- Cu2CsF5 (P2_1/c, monoclinic): DFT-HSE06 theoretical least direct gap 4.55 eV
- C2H10N2O8P2Zn2 (C2/c, monoclinic): DFT-HSE06 theoretical least direct gap 6.32 eV, theoretical band gap with spin-orbit coupling 6.32 eV
- PdFe2Cl8 (C2/m, monoclinic): DFT-HSE06 theoretical least direct gap 2.87 eV
- K2Pt(H2O2)(CN)4 (C2/c, monoclinic): DFT-HSE06 theoretical least direct gap 2.44 eV, theoretical band gap with spin-orbit coupling 2.29 eV, theoretical least direct gap with spin-orbit coupling 2.29 eV
- CaMnSiO4(OH) (P212121): DFT-HSE06 theoretical least direct gap 3.14 eV
- Mg3CaO4 (Pmmm, orthorhombic): DFT-r2SCAN theoretical least direct gap 4.91 eV
- TaScBa2S6 (R-3m, rhombohedral): DFT-HSE06 theoretical least direct gap 0.89 eV, theoretical band gap with spin-orbit coupling 0.88 eV, theoretical least direct gap with spin-orbit coupling 0.88 eV
- Y3AsO7 (Cmcm, orthorhombic): DFT-HSE06 theoretical least direct gap 4.84 eV, theoretical band gap with spin-orbit coupling 4.61 eV
- InNH3F3 (Aem2, orthorhombic): r2SCAN+rVV10 theoretical least direct gap 5.07 eV
- Y4O4S3 (Amm2, orthorhombic): DFT-HSE06 theoretical least direct gap 3.09 eV, theoretical band gap with spin-orbit coupling 3.09 eV
- MnCu2Br4 (I-42m, tetragonal): DFT-HSE06 theoretical least direct gap 2.88 eV
- WFeZn2O6 (P1, triclinic): r2SCAN+U theoretical least direct gap 1.67 eV, theoretical band gap with spin-orbit coupling 1.59 eV
- Mg2CrWO6 (P1): DFT-HSE06 theoretical least direct gap 1.37 eV
- CeLi2Cs3Cl9 (P-3m1, trigonal): DFT-HSE06 theoretical least direct gap 2.27 eV, theoretical band gap with spin-orbit coupling 2.18 eV
- Pb4CuS2O14H6 (P-1, triclinic): DFT-HSE06 theoretical least direct gap 4.43 eV, theoretical band gap with spin-orbit coupling 4.33 eV
- Ga2MnO4 (C2/m, monoclinic): DFT-HSE06 theoretical least direct gap 3.22 eV